In experiments on bulk Si (Fd-3m), the smallest direct gap is 3.38 eV (298 K, approximate, transition at zone centre, electromodulation reflectance). At the HSE06 level, the (311) face of diamond cubic silicon (16.4-Å-thick slab passivated with hydrogen) shows a calculated minimum vertical band gap of 1.782 eV and a surface energy referenced to the bulk and molecular H2 of 0.356 J/m^2.
At the r2SCAN level, neutral interstitial fluorine (F_i) in cotunnite-type calcium fluoride (supercell size: 48 atoms) shows a total spin magnetic moment of the cell of 1 μ_B and a maximum atom-resolved spin moment of 0.480 μ_B.
According to MEAM (force field), the (110) surface of Mn5Co2 in C2/c (7.9 Å film) has a surface energy per unit area of 1.72 J/m^2.
At the PBEsol level, MoNNb in No. 129 shows a V/N of 12.2 Å3/atom.
According to PBEsol+DMFT, a substitutional arsenic impurity at the antimony site (AsSb) in CaFe4Sb12 in No. 204 (substituted fraction x = 1/24) has a largest screened d-shell local moment in the paramagnetic phase of 0.582 μ_B and a maximum equal-time d-shell moment of 1.716 μ_B.
At the r2SCAN level, a neutral Sb vacancy in CuSnSbSe3 in P21/m (24-atom cell, from the pure elements) shows a formation energy of 0.52 eV.
At the PBEsol level, a neutral vacancy on the palladium sublattice (VPd) (site 1 of 3) in AuBa2Pd4Sb3 in No. 115 (supercell size: 30 atoms) shows a density of states within about 0.4 eV of the Fermi energy of 0.511 states/eV per atom.
According to r2SCAN, AsSn2Te in No. 160 has a ΔEf of -0.09 eV/atom.
According to PET-MAD-S 1.6 (machine-learned potential), a substitutional phosphorus impurity at the carbon site (PC) in CMg2NTi4 in No. 164 (substituted fraction x = 1/4) has a ΔE_sub of 0.97 eV.
According to r2SCAN, a neutral vacancy on the tellurium sublattice (VTe) (6-fold site) in a sheet of ScTe3 (supercell size: 32 atoms) has a separation of the outermost nuclei along the surface normal of 8.808 Å, a mean outward relaxation of the nearest neighbours around the defect of -0.017 Å and a maximum change in position of a host atom of 0.153 Å.
At the r2SCAN level, Co6MnPd in No. 187 shows a density of states within about 0.4 eV of the Fermi energy of 0.809 states/eV per atom, an electron spin polarization in an energy window around EF of -66.62 % and a maximum atom-resolved spin moment of 3.565 μ_B.
At the PBEsol level, the (10-10) surface of UAu2 in P6/mmm (8.3 Å film) (remark: not the ground state) shows a density of states within about 0.2 eV of the Fermi energy of 1.985 states/eV per atom, an electron spin polarization in an energy window around EF of 67.64 % and a maximum atom-resolved spin moment of 2.541 μ_B.
At the PBEsol level, ordered Ba0.5Sr0.5RuTeO6 in No. 5 shows a magnetic moment per atom of 0.22 μB/atom.
According to r2SCAN, the (010) face of magnesium orthosilicate in No. 70 (thickness t = 9.3 Å) has a surface energy per unit area of 0.93 J/m^2.
At the PET-MAD-S 1.6 (machine-learned potential) level, Pd4Cu3InSn in Cm shows a speed of sound (shear waves, polycrystal) of 1.751 km/s and a Debye temperature (elastic) of 239.0 K.
At the r2SCAN level, the (100) surface of FeCoPt2 in I4/mmm (3.8 Å film) shows a magnetic moment per atom of 1.57 μB/atom.
According to r2SCAN+rVV10, the (010) face of B2Ba2MnO6 in No. 12 (thickness t = 8.0 Å) (remark: not the ground state; doubtful: it includes the strain energy of another functional's geometry) has a surface energy per unit area of 1.12 J/m^2.
According to LDA, Co2SiZn in No. 65 has a V/N of 10.5 Å3/atom.
According to HSE06, Ag substituting for Zn in CdHgZn2S4 in P-42m (1 in 8) (remark: doubtful: it includes the strain energy of another functional's geometry) has a ΔE_sub of 2.80 eV.
According to HSE06, the (100) face of Al5Ti2 in No. 12 (thickness t = 17.0 Å) has a density of states within about 0.2 eV of the Fermi energy of 0.499 states/eV per atom.
At the MGGAC level, the (001) face of ordered Hf0.5Zr0.5Ga in No. 119 (thickness t = 10.1 Å) shows a density of states within about 0.2 eV of the Fermi energy of 0.379 states/eV per atom.
At the N12 level, the (100) face of FeIrSi2Y in No. 119 (thickness t = 8.0 Å) (remark: doubtful: it includes the strain energy of another functional's geometry) shows a surface energy per unit area of 2.61 J/m^2.
According to PBEsol, Cs substituting for Rb in RbUO3 in Pm-3m (1 in 8) has a ΔE_sub of 0.27 eV.
At the SevenNet-l3i5+D3(BJ) (machine-learned potential) level, a neutral O vacancy (site 9 of 9) in La4Y2O9 in Cm (30-atom cell, from the pure elements) shows a formation energy of 6.81 eV.